First-principles data

r2SCAN with semicore states predicts that an O atom (bonded to 1 Ga and 3 Zn at 1.81 to 2.19 Å) in InGaZnO4 in the amorphous phase (undefected host, quenched structure no. 1) (remark: such values missed their lab check; a learned potential made the glass) has a quadrupole coupling C_Q of ¹⁷O of -3.39 MHz.